Calculated properties

DFT (PBEsol) run on Cs2TlInCl4 (P2/m) finished: shear modulus (VRH average) = 6.77 GPa, Hill Young's modulus EH = 18.13 GPa, νH = 0.339, polycrystalline longitudinal sound velocity = 2.573 km/s, vt (polycrystal) = 1.268 km/s
MACE-MPA-0 (machine-learned potential) run on Cu2Ga2Ge (P-3m1) (remark: without LO-TO splitting) finished: highest Γ-point phonon frequency = 164 1/cm